First-principles data

PBEsol gives the monoclinic PtNiZn$_3$(001) surface [C2/c, monoclinic] (8.6 Å thick film) a work function of 4.87 eV. SCAN+rVV10 gives a (110) film of MgYAuCu (about 7 Å thick, with Ag for the outermost Au) (remark: doubtful) a work function of 3.54 eV. PBEsol gives the orthorhombic FePtCu(100) surface [Imm2, orthorhombic] (6.7 Å thick film) a work function of 4.65 eV. HSE06 gives the tetragonal LaAuZn$_2$Ge(100) surface [I4mm, tetragonal] (4.2 Å thick film) a work function of 3.89 eV. r²SCAN gives the tetragonal NbAu$_4$Ag(110) surface [P4/mmm, tetragonal] (4.1 Å thick film) (remark: doubtful) a work function of 4.66 eV. r²SCAN predicts that the tetragonal FePt$_4$Zn(110) surface [P4/mmm, tetragonal] (7.7 Å thick film) has a work function of 5.11 eV. mTASK predicts that the tetragonal Ni$_2$CuAl$_3$(110) surface [P4/mmm, tetragonal] (6.1 Å thick film) (remark: doubtful: the run may have ended in a false, metastable or unconverged electronic or spin state) has a work function of 4.45 eV. r²SCAN predicts that the tetragonal BaMg(110) surface [P4/mmm, tetragonal] (12.2 Å thick film) has a work function of 2.46 eV. SOGGA predicts that the tetragonal U$_2$Fe$_2$Sn(100) surface [P4/mbm, tetragonal] (10.8 Å thick film) has a work function of 3.46 eV. PBEsol predicts that neutral I$_{\mathrm{V}}$ in a sheet of MgVI$_4$ (periodic cell with 36 atoms) has a work function of 4.92 eV. HSE06 predicts that the tetragonal Au$_5$Zn$_4$Ge(101) surface [P4/mmm, tetragonal] (6.3 Å thick film) has a work function of 4.55 eV. HSE06 gives the (11-20) surface of RuPt2Al4 [R-3m] (10.5 Å film) a work function of 4.91 eV.